{"compound": "K2GeTe4", "space_group": "P21/c", "method": "G0W0 from r2SCAN (with r2SCAN's spin-orbit coupling added)", "calculated offset of the smallest direct gap above the band gap in G0W0 with SOC [eV]": 0.09}
{"compound": "NaInTe2 (sodium indium telluride)", "space_group": "I4/mcm, No. 140", "method": "G0W0 from r2SCAN (with r2SCAN's spin-orbit coupling added)", "calculated offset of the smallest direct gap above the band gap in G0W0 with SOC [eV]": 0.27}
{"compound": "MgGeP2", "space_group": "I-42d", "method": "G0W0 from r2SCAN (with r2SCAN's spin-orbit coupling added)", "calculated offset of the smallest direct gap above the band gap in G0W0 with SOC [eV]": 0.00}
{"compound": "CdGeIn2N4", "space_group": "I-42m, No. 121", "method": "G0W0 from r2SCAN (with r2SCAN's spin-orbit coupling added)", "calculated offset of the smallest direct gap above the band gap in G0W0 with SOC [eV]": 0.00}